Simulation summary

tetragonal ZnCuIrTi [#119] by r2SCAN => Zn 3d orbital occupancy per atom 9.9, zinc 3d band centre (filled states only, Fermi level at zero) -7.56 eV
BiMg2O2(AsO4) [Cmcm] by HSE06 => calculated direct band gap 4.85 eV, calculated E_gap with SO coupling 4.45 eV, calculated minimum direct band gap with spin-orbit coupling 4.45 eV
tetragonal Al3CuPd4La2 [#115] by r2SCAN => shortest Pd–Al bond length 2.50 Å, shortest Pd–Cu bond length 2.57 Å, shortest La–Pd bond length 3.29 Å
tetragonal Mn4Ti5Zr [#123] by r2SCAN => calculated Eg 0.00 eV